| Formula | Case | Functional | Remark | Kinetic energy of the reflected Cl [eV] | Share of its energy that the reflected Cl keeps [%] |
|---|---|---|---|---|---|
| fluorinated monoclinic HfO2(-111), with 18.3 F per nm² | one impact of a neutral 5 eV Cl atom, incident along the normal, on a line that passes 1.14 Å from F 1.0 Å above the top and 1.30 Å from Hf 0.5 Å below the top, slab at 0 K | r2SCAN molecular dynamics | not checked against measurements; the total energy wasn't well conserved; one trajectory, not a mean | 0.34 | 6.8 |